| compound | space group | theory | result |
|---|---|---|---|
| Rb2FeP2O6 | C2/m | DFT-HSE06 | theoretical least direct gap 4.16 eV |
| La3InO3 | C2/m, No. 12 | DFT-r2SCAN | mean Bader basin volume (La) 22.3 Å³; mean Bader basin volume (In) 43.8 Å³; mean Bader basin volume (O) 16.1 Å³ |
| Rh3SeI7 | P3m1 | r2SCAN+rVV10 | volume 29.6 Å³ per atom |
| RhIr2 | P4/mmm, No. 123 | DFT-r2SCAN | resistivity times mean free path along worst axis 4.92 ×10⁻¹⁶ Ω m² |